Crystal, System, Functional, Remark, "E_slab+ads − E_slab − E_ads,free [eV]"
RuCp2 adsorbed on α-cristobalite SiO2(101) with 4.9 Si-CH3 per nm², "coverage 0.61 per nm², intact", CCSD(T)-corrected RPA+rSE//r2SCAN+rVV10, not checked against measurements; the cluster correction is less sure than usual, -0.49